compound & system & functional & remark & log10 of the rate constant of the reverse reaction in s⁻¹ at 250 °C & lg of the reactive collision probability at the surface at 250 °C \\
\hline
hydroxylated m-ZrO$_2$(-111), bridging OH coverage 4.5 nm⁻² & reaction O-H* + HfI4 → O-HfI3* + HI, in-plane cell area 1.33 nm², pressure of the gas 10 Pa & transition-state theory on rev-vdW-DF2//r2SCAN+rVV10 & this method missed its lab check on sticking probabilities; a lower path may exist; other bonds change too & 11.0 & 0.0 \\